Simulation summary

Q: What does PBEsol ΔSCF on HSE06 geometries give for an Al atom (bonded to 4 O at 1.75 to 1.81 Å; 2.1 Å from the defect's centre; 2.0 Å into the amorphous Al2O3 from the interface) at an O vacancy (charge +2; 1.2 Å into the amorphous Al2O3 from the interface) in a stack of a-Al2O3/bixbyite In2O3(001) (remark: atoms' shifts narrowly missed their lab check; one small model of the interface; the frozen core made Al's shifts 12% off in test molecules)?
A: The Al 2p CLS, screening part (ref. mean line inside defect-free a-Al2O3) is -0.03 eV.

Q: What does scalar-relativistic r²SCAN give for an isolated pair of neutral S and Zn atoms (lowest electronic state found, positive if the Zn end is positive)?
A: The electric dipole moment at an internuclear distance of 1.8 Å is 4.52 D and the electric dipole moment at an internuclear distance of 2 Å is 5.02 D.

Task: estimate the harmonic transition-state theory on optB88-vdW//rev-vdW-DF2 result for the reaction CH3C(CH3)NCH* → CH3C(CH2)NCH* + H* on Si-terminated CoSi2(111) (remark: the same calculation in rev-vdW-DF2 missed its lab check on barriers).
Answer: decadic logarithm of the forward rate coefficient in s⁻¹ at 200 °C 3.1, decadic logarithm of the forward rate coefficient in s⁻¹ at 300 °C 4.7, decadic logarithm of the forward rate coefficient in s⁻¹ at 400 °C 5.9 and base-10 logarithm of the per-site reverse rate constant in s⁻¹ at 300 °C and unit coverages 7.5

Task: estimate the r²SCAN-D4//ωB97X-D3(BJ) result for gaseous AuCl(CO) (name: carbonylchlorogold) (remark: not checked against measurements).
Answer: IP_vert 10.43 eV, adiabatic ionisation potential (AIP) 10.45 eV, vertical electron affinity EA_v 0.58 eV, EA_adiab 0.93 eV and anion vertical electron detachment energy (VEDE) 1.98 eV